| Formula | Space group | System | Functional | Remark | Result |
|---|---|---|---|---|---|
| NaLiCu2O4 | P-1, No. 2 | - | r2SCAN+D3(BJ)-ATM | - | v_L (polycrystal) 5.675 km/s; polycrystalline transverse sound velocity 3.183 km/s; Debye temperature from elastic constants 486.4 K |
| GeSc2S4 | I-4m2, No. 119 | (100) surface, slab thickness = 7.8 Å | hybrid DFT (HSE06) | - | calculated smallest direct gap 1.728 eV |
| HfSSe | C2/m, No. 12 | - | PBE+D3(BJ) | - | hole effective mass (harmonic mean over directions) 0.278 mₑ |
| ordered Ge0.5Si2.5N4 | I-4, No. 82 | neutral antisite Ge on the Si sublattice (site 1 of 2), 56-site supercell, all Δμ = 0 relative to the elemental phases | DFT (r2SCAN) | - | formation enthalpy 2.6 eV |
| TaWCo6 | P-6m2, No. 187 | neutral antisite Ta on the Co sublattice (site 2 of 2), 24 atoms/cell | DFT (r2SCAN) | - | density of states within about 0.4 eV of the Fermi energy 0.817 states/eV per atom |
| AuCr2GaO4 | C2/m, No. 12 | substitutional Rh on the Cr site, (001) biaxial strain ε_∥ = -1% (ordered-cell indexing), 25% Rh | hybrid DFT (HSE06) | not the ground state | cell spin magnetic moment 8.629 Bohr magnetons; largest atomic spin magnetic moment 2.414 Bohr magnetons |
| diamond cubic silicon | Fd-3m, No. 227 | (110) surface, hydrogen-terminated film, 3.8 Å thick | revTPSS | - | ionization potential 5.2 eV |
| RbAuSe | Cmcm | neutral Au vacancy, under +1.5% of biaxial strain in the (001) plane, 24-atom cell | DFT (PBEsol) | - | mean radial displacement of the defect's first coordination shell (positive outward) 0.143 Å; largest atomic shift in the host crystal 0.349 Å |
| ordered In0.5Ga0.5O | R3m, No. 160 | sheet, 2-layer | PET-MAD-S 1.6+D3(BJ) (machine-learned potential) | - | cleavage energy E_cl 0.6 J m⁻² |
| stannite copper cadmium germanium selenide | - | neutral Ge-site vacancy, 32-site supercell, all Δμ = 0 relative to the elemental phases | DFT (r2SCAN) | - | formation enthalpy 2.7 eV |
| Ba2Te3 | I41md, No. 109 | (110) surface, slab thickness = 7.0 Å | DFT (PBE) | - | electron affinity (EA) 3.4 eV |
| FePtAs | P-62m | - | DFT (PBE) | - | volume 15 Å3/atom |
| BaThTe4 | C2/m, No. 12 | - | MACE-MPA-0 (machine-learned potential) | - | G_VRH 12.08 GPa; E_Hill 32.57 GPa; ν (Hill average) 0.348; v_L (polycrystal) 2.770 km/s; polycrystalline transverse sound velocity 1.338 km/s; Debye temperature from elastic constants 135.5 K |
| As2Sb2SeTe5 | - | sheet | HSE06@PBE | doubtful | electron affinity (EA) 4.1 eV |
| ordered PdTe1.25Se0.75 | R3, No. 146 | - | DFT-LDA | - | density of states within about 0.4 eV of the Fermi energy 0.526 states/eV per atom; mixing energy relative to PdTe2 and PdSe2 in the Pa-3 structure 6.337 meV/atom |
| ordered Bi2S0.5Se2.5 | C2/m, No. 12 | - | DFT-LDA | - | minimum optical phonon frequency ω_min at the Γ point (imaginary modes negative) 44.44 cm⁻¹ |